| Compound | Symmetry | Theory | Tuned short-range Fock exchange fraction α [%] | Spread of the Wannier function used for tuning [Å²] |
|---|---|---|---|---|
| spinel zinc indate | - | an optimally tuned hybrid (PBE-based) | 23.2 | 1.41 |
| monoclinic AlNbO4 | C2/m | an optimally tuned hybrid (PBE-based) | 25.6 | 1.05 |